DFT results

Si₀.₅Ge₀.₅(100) (2×1) reconstruction with one Cl on each atom of the dimers, etch step (*Si)SiCl3 + *Ge-Cl → *Si-*Ge + SiCl4(g), where the two that stay were already bonded before the step (SiCl4 leaving, with a neighbour's Cl; once the site has reacted with 2 HCl), 1.22 nm² surface cell by rev-vdW-DF2//r2SCAN+rVV10 (remark: r2SCAN+rVV10 missed its lab check on barriers; includes the strain of a crowded layer; one random arrangement of the alloy) → energy barrier 1.06 eV, barrier for the reverse step, starting from the adsorbed products 0.91 eV
Si3Ge (P-4m2) with Sb on 12.5% of the Ge sites (1.5×10²¹ cm⁻³), ordered alloy, periodic array of neutral dopants, at the undoped r2SCAN lattice, no spin-orbit coupling by LAK on r2SCAN geometries (remark: not checked against measurements) → dopant-induced VB edge shift (host-core reference) -0.082 eV, fraction of spectral weight preserved at the valence band edge 99 %, Sb share of the VB edge 5.6 %, EC(doped) − EC(undoped) with the host cores aligned -0.215 eV, spectral weight retained by the conduction band edge 92 %, proportion of the CBM wavefunction residing on Sb 10 %
non-crystalline In–Ga–Zn oxide with [In]:[Ga]:[Zn] = 2:3:1, In atom (bonded to 5 O; 2.82 Å from the defect) at interstitial H (charge +1; as a hydroxyl; nearest metals Ga at 2.4 Å, Zn at 2.8 Å, In at 2.8 Å, In at 3.4 Å and In at 3.5 Å) by r2SCAN (remark: not checked against measurements; a learned potential made the glass; without the cell's charged background, about 0.2 eV higher per unit of positive charge; with the core hole its sign may differ) → initial-state chemical shift of the In 1s binding energy from its mean in the defect-free film 0.68 eV, initial-state In 1s core-level binding energy shift relative to the same atom in the defect-free structure 0.39 eV
reactant complex of the gas-phase oxidative addition Ir(MeCp) + SiH2Cl2 → IrH(SiHCl2)(MeCp), S = 1 by ωB97X-D3(BJ) → r_Si–H (bond cleaved in the reaction) 1.48 Å, Mayer bond order of the reaction's scissile Si–H bond 0.90, separation of the iridium and silicon atoms between which the reaction forms a bond 2.54 Å, Mayer bond index of the Ir-Si bond that the reaction creates 0.58, separation of the iridium and hydrogen atoms between which the reaction forms a bond 2.95 Å, Mayer bond index of the Ir-H bond that the reaction creates 0.03
Σ19 symmetric tilt boundary with boundary plane (116) and tilt axis [11̄0] in CsCl-type IrAl by r2SCAN → radius of the largest sphere that contains no nucleus 2.14 Å
non-crystalline In–Ga–Zn oxide with [In]:[Ga]:[Zn] = 5:1:3, In atom (bonded to 5 O; to 6 O without the defect; 2.83 Å from the defect) at interstitial H (charge -1; as a hydroxyl; nearest metals Zn at 2.7 Å, In at 2.8 Å, In at 2.8 Å, In at 2.8 Å and Zn at 2.9 Å) by r2SCAN (remark: such values missed their lab check, which had only other elements; a learned potential made the glass; it may ionize in a larger cell; metals trap two of the electrons, and in HSE06 such forms are almost never as stable as charge +1; includes a lasting rearrangement of the glass) → C_Q (e²qQ/h) of ¹¹⁵In 188 MHz, asymmetry parameter of the nuclear quadrupole interaction 0.60
Si dangling bond (backed by two Ge and one Si) with added SH near the interface of HfO2/SiO2 on Si0.75Ge0.25(001) strained to Si, 0.6 Å inside Si₀.₇₅Ge₀.₂₅ from its lower (001) interface with SiO₂ (interface 4) by HISS (remark: one site in one model; the site was built around H, so may be tight; a lower structure may be missing; not checked against measurements) → passivation reaction energy (negative if exothermic) exchanging atoms with orthorhombic S8 and H2 molecules (Fermi level at mid-gap of Si0.75Ge0.25) -0.97 eV, passivation reaction energy (negative if exothermic) from H2S, releasing 1/2 H2 (Fermi level at mid-gap of Si0.75Ge0.25) -0.47 eV
Y on S's site in free-standing monolayer 2H-MoS2 by dielectric-dependent range-separated hybrid r2SCAN → q at EF = E_VBM + Eg/2 0.00 e, upper end of the range of stable charges 1 e, most negative thermodynamically stable charge -1 e